Computed values

With r2SCAN, we obtain for MnInTiS3 (Cmcm, orthorhombic) a ⟨V_Bader⟩(Mn) of 11.9 Å^3, a ⟨V_Bader⟩(In) of 23.4 Å^3, a ⟨V_Bader⟩(Ti) of 9.6 Å^3 and a ⟨V_Bader⟩(S) of 23.9 Å^3.
Calculations on ordered CaHf0.5Ti0.5N2 (P2/m, monoclinic) with r2SCAN yield a volume per atom of 12.3 Å^3/atom.
With r2SCAN, we obtain for Ba3Ag (Cmcm, orthorhombic) an E_f of -0.12 eV atom⁻¹.
Calculations on MnP4O11 (P21/c, monoclinic) with r2SCAN+U yield a Nv at 300 K of 1.2e+21 cm^-3, a separation of the two highest valence bands in the VBM spin channel of 0.00 eV and a ΔE to VB top of opposite spin of 1.77 eV.
With HSE06, we obtain for AuZr4N3 (P63/mmc, hexagonal) a computed band gap including spin-orbit coupling of 0.00 eV.
Calculations on Ti3O5F (P-1, triclinic) with r2SCAN+U shifted to the HSE06 gap yield a computed optical absorption onset relative to Eg of 0.20 eV, a direct-transition absorption onset at α = 10 × 10⁴ cm⁻¹ of 2.07 eV, a direct contribution to the absorption coefficient at 589 nm of 13 per μm and an ideal PCE at 0.5 μm absorber thickness (direct transitions only) of 24.5 %.
With r2SCAN, we obtain for K2TeO2F4 (I4/m, tetragonal) a conduction-band effective mass of 0.94 mₑ.
Calculations on K2TeOF4 (Cmcm) with r2SCAN yield a mh* (∥ c) of 13 mₑ, a m*h,a of 17 mₑ and a hole effective mass along b of 31 mₑ.
With r2SCAN, we obtain for Gd2MgGeO6 (R-3, rhombohedral) an in-plane (ab) hole effective mass of 2.9 mₑ and a mh* (∥ c) of 1.6 mₑ.
Calculations on Hf2ZrNiPd3As4 (Pm, monoclinic) with r2SCAN yield an electric field gradient Vzz at Zr of -4.98 ×10²¹ V/m², an asymmetry parameter η of the Zr EFG tensor of 0.99, an absolute value of eQV_zz/h at the zirconium nucleus of 21.2 MHz, a maximum zirconium nuclear quadrupole resonance (NQR) frequency of 5.62 MHz, an electric field gradient Vzz at Ni of 1.04 ×10²¹ V/m² and an asymmetry parameter η of the Ni EFG tensor of 0.38.
With r2SCAN, we obtain for TlMgRuF6 (Cm, monoclinic) a hull distance of 41 meV per atom, a cohesive energy Ec of 4.26 eV atom⁻¹, a mass per unit volume of 5.28 g/cm³ and an E_form (SOC) of -2.527 eV atom⁻¹.
With r2SCAN, we obtain for La2Ni4Si3P (P4mm, tetragonal) a mean imaginary part of the interband dielectric function from 800 to 2500 nm of 21.